First-principles data

Crystal; Symmetry; Case; Theory; Remark; Electron affinity χ [eV]
KInS2; #166; (11-20) surface, 3.9 Å film; HSE06@PBE; -; 2.4
cadmium oxide; #216; (110) surface, 3.5 Å film; PBE; -; 4.7
α-cadmium sulfate; -; (100) surface, 6.5 Å film; HSE06@PBE; -; 4.1
cesium dichloroiodide; #166; (11-20) surface, 15.0 Å film; PBE+D3; -; 3.5
MoSeTe; #160; freestanding sheet, 3 layers; HSE06@PBE; doubtful; 4.7
InGaSe2; -; sheet; revPBE; doubtful; 3.7
cadmium telluride; -; thin (110)-oriented layer, about 9 Å thick, with S for the outermost Te; HSE06@PBE; -; 4.3
silver indium telluride; #160; (11-20) surface, 9.2 Å film; PBE+D3(BJ); -; 4.3